Computed values

Ta5Ru (Cmmm), (010) surface, 20.5 Å film by DFT-PBEsol => work function 4.82 eV
Nb3Se2, neutral Se vacancy in a sheet, 45-atom cell by mBEEF => work function 4.21 eV
Mg2Zn2Al (100) surface (P4/mbm), 9.9 Å film by hybrid DFT (HSE06) => work function 3.54 eV
NbRuGe (11-20) surface (P-6m2), 10.6 Å film by DFT-PBEsol => work function 4.51 eV
TiNbMnRu (110) surface (P4mm), 10.7 Å film by DFT-PBEsol => work function 4.58 eV
TaRh2 (010) surface (Cmmm), 6.0 Å film by rev-vdW-DF2 => work function 4.97 eV
Ca4Sn2N, (001) film, about 7 Å thick (on the ordered crystal's own axes), with Cd for the outermost Ca by DFT (LDA) => work function 4.69 eV
Hf3Al2 (P42/mnm), (100) surface, 11.2 Å film by DFT (r2SCAN) => work function 3.81 eV
CaCu2In (001) surface (Pmma), 14.3 Å film by MGGAC => work function 3.62 eV
MoVSeTe3 (C2/m), 2D sheet, 4 layers by rVV10 => work function 5.02 eV
PtPd3 (11-20) surface (P-6m2), 4.1 Å film by optB88-vdW => work function 4.96 eV
NbRu4CuAl4 (010) surface (Amm2), 4.2 Å film by DFT-PBEsol => work function 4.73 eV